Computed values

Formula	Symmetry	System	Theory	Remark	Result	experiment
BiAsS3	Pnma	(001) surface, 19.5 Å film	r2SCAN+rVV10	-	valence band maximum below the vacuum level 5.60 eV	-
WTaC2	-	(11-20) surface slab, ≈7-Å-thick layer	r²SCAN	-	density of electronic states g(E) within roughly 0.2 eV on either side of the Fermi level 0.498 states/eV per atom	-
Zn2Ni6C	#123	P incorporated on the C sublattice, substitution level 1/4	HSE06	-	density of electronic states g(E) within roughly 0.4 eV on either side of the Fermi level 0.302 states/eV per atom	-
Au2Ba8P	#12	(110) facet, d_slab = 15.9 Å	HSE06	-	density of electronic states g(E) within roughly 0.2 eV on either side of the Fermi level 0.803 states/eV per atom	-
trirutile Bi2MgO6	-	(001) facet, d_slab = 19.6 Å	PBEsol	-	vacuum work function 6.68 eV	-
GeS2O8	#12	P incorporated on the O sublattice (site 2 of 3), substitution level 1/24	r2SCAN+D3(BJ)	-	c lattice constant 4.447 Å; average distance from the impurity site to its closest neighbour 1.961 Å; change in cell volume per atom 6.995 %	-
TiSi	#63	-	AM05	-	density of electronic states g(E) within roughly 0.4 eV on either side of the Fermi level 0.473 states/eV per atom	-
Al2GaAs3	#186	(10-10) facet, d_slab = 10.4 Å	r2SCAN+SOC	-	valence band maximum below the vacuum level 5.41 eV	-
stannite-type ZnCu2GeS4	-	-	HSE06	-	computed largest gap near E_F 1.696 eV; computed HOMO-LUMO energy gap ΔE_HL 1.696 eV	band gap 2.25 eV (stannite, 300 K, direct)
Zn3Mg2S5	#44	(100) facet, d_slab = 5.8 Å	PBEsol	-	electron affinity 3.32 eV	-
Cu4AgDy	#216	Fe incorporated on the Cu sublattice, substitution level 1/16	PBEsol	doubtful	density of electronic states g(E) within roughly 0.4 eV on either side of the Fermi level 1.265 states/eV per atom; total magnetic moment per cell 21.42 μB	-
FePtCu2	P4mm	(110) surface, 3.8 Å film	HSE06	-	magnetization M 0.97 μB/atom	-
AuBi	Fddd	-	HISS	doubtful	density of electronic states g(E) within roughly 0.2 eV on either side of the Fermi level 0.361 states/eV per atom	-
InHf6N	#148	neutral N vacancy, periodic cell with 32 atoms	OFR2	-	density of electronic states g(E) within roughly 0.4 eV on either side of the Fermi level 0.837 states/eV per atom	-
Ge7Si4C	#8	neutral Ge vacancy (site 6 of 7), periodic cell with 36 atoms	HSE12s	-	density of electronic states g(E) within roughly 0.4 eV on either side of the Fermi level 0.172 states/eV per atom	-
AlPdMg5	#123	-	r²SCAN	-	density of electronic states g(E) within roughly 0.4 eV on either side of the Fermi level 0.330 states/eV per atom	-
AuAgLa2	#31	-	PBEsol	-	formation energy per atom -0.52 eV atom⁻¹	-
La2PTe	#160	-	PBEsol	-	bulk elastic modulus 68 GPa	-
La2GeMoO8	I-4	In substituting for Ge, 1 in 5	RS-DDH	doubtful: the run may have ended in a false, metastable or unconverged electronic or spin state	computed largest gap near E_F 3.658 eV; computed HOMO-LUMO energy gap ΔE_HL 0.000 eV; largest local spin magnetic moment μ_spin 0.180 μB	-
InFeMn7Nb3	#156	Sc incorporated on the Nb sublattice (next to 3 In, 12 Mn and 1 Nb), substitution level 1/9	r²SCAN	-	substitution energy 0.00 eV	-
MgLaNO	Pmc21	Al substituting for Mg, 1 in 8	HSE06	doubtful: it includes the strain energy of another functional's geometry	substitution energy -0.07 eV	-
MgCa3O4	#123	N incorporated on the O sublattice (next to 6 Ca), substitution level 1/16	HLE17	-	total magnetic moment per cell 1 μB; largest local spin magnetic moment μ_spin 0.640 μB	-
ZnSiSb2	#122	(110) facet, d_slab = 8.5 Å	r²SCAN	-	specific surface energy 0.63 J m-2	-
InBN2	#122	C incorporated on the N sublattice, substitution level 1/16	HSE06	-	computed largest gap near E_F 1.361 eV; computed HOMO-LUMO energy gap ΔE_HL 1.321 eV; total magnetic moment per cell 1 μB; largest local spin magnetic moment μ_spin 0.308 μB	-
Sn3InAg	#12	(110) facet, d_slab = 12.7 Å	HSE06	doubtful: it includes the strain energy of another functional's geometry	specific surface energy 0.43 J m-2	-
Mg2SiO4	#227	Ir incorporated on the Mg sublattice, substitution level 1/8	PBEsol	doubtful: the moment doesn't fit the electron count, so bands are partly filled on this k-mesh	total magnetic moment per cell 0.875 μB; largest local spin magnetic moment μ_spin 0.558 μB	-
Ni5Ta	#65	Sc incorporated on the Ta sublattice, substitution level 1/6	r²SCAN	-	length of lattice vector a 3.599 Å; b lattice parameter 10.62 Å; c lattice constant 3.616 Å; mean distance between the dopant and its 12 nearest neighbours 2.579 Å; change in cell volume per atom 0.257 %	-
Mg2Cd2TeS3	Cm	-	SOGGA	-	average electron effective mass 0.17 m_e	-
Zn2TiO4	Imma	neutral Ti vacancy, 28-atom cell	r²SCAN	-	mean radial displacement of the defect's first coordination shell (positive outward) 0.221 Å; largest displacement of a host atom 0.333 Å	-
Ga3As2Sb	P-4m2	neutral Ga vacancy (site 2 of 3), 24-atom cell, from the pure elements	LDA	doubtful: it includes the strain energy of another functional's geometry	defect formation enthalpy ΔH_f 2.52 eV	-
In2Se	#63	(001) facet, d_slab = 12.0 Å	LDA	-	density of electronic states g(E) within roughly 0.2 eV on either side of the Fermi level 0.225 states/eV per atom	-
LaYFe2CGe2	Cm	(010) surface, 10.0 Å film	PBEsol	-	specific surface energy 2.01 J m-2	-